First-principles data

We ran r²SCAN + spin-orbit coupling on electrons in AgScS2 (space group P-3m1) (remark: The undoped crystal's own electrons and holes change the coefficient by 10 μV/K or more up to 10¹⁸ per cm³ at 900 K, and the second set's often at heavier doping and lower temperature too. Those values hang on the gap, and on giving electrons and holes the same relaxation time. r2SCAN usually makes a gap too narrow. HSE06 gives these bands a gap of 1.91 eV) and found that its Seebeck coefficient at 900 K and a carrier concentration of 1e+18 cm⁻³ is -682 μV/K, its Seebeck coefficient at 900 K and a carrier concentration of 1e+19 cm⁻³ is -501 μV/K, its Seebeck coefficient at 900 K and a carrier concentration of 1e+20 cm⁻³ is -307 μV/K and its Seebeck coefficient at 900 K and a carrier concentration of 1e+21 cm⁻³ is -143 μV/K.
We ran r²SCAN + spin-orbit coupling on electrons as charge carriers in triclinic Pb2SiO4 (lead orthosilicate) (space group P-1, triclinic) and found that its Seebeck coefficient at 900 K and a carrier concentration of 1e+18 cm⁻³ is -711 μV/K, its Seebeck coefficient at 900 K and a carrier concentration of 1e+19 cm⁻³ is -513 μV/K, its Seebeck coefficient at 900 K and a carrier concentration of 1e+20 cm⁻³ is -317 μV/K and its Seebeck coefficient at 900 K and a carrier concentration of 1e+21 cm⁻³ is -133 μV/K.